Task: estimate the hybrid DFT (HSE06) result for a W atom occupying a Hf lattice site ($\mathrm{W_{Hf}}$) in polar orthorhombic HfO$_2$ in Pca2$_1$ (spin-polarized, total moment 0 μB at charge state +2 and 1 μB at charge state +1) (remark: such values missed their lab check).
Answer: reorganization energy in charge state +2, from the optimized geometry of charge state +1 0.97 eV, S (q = +2, from the q = +1 geometry) 21, accepting-mode phonon energy ħΩ for charge state +2, along the +2/+1 configuration coordinate 38 meV, reorganization energy in charge state +1, from the optimized geometry of charge state +2 0.98 eV, S (q = +1, from the q = +2 geometry) 22 and accepting-mode phonon energy ħΩ for charge state +1, along the +2/+1 configuration coordinate 37 meV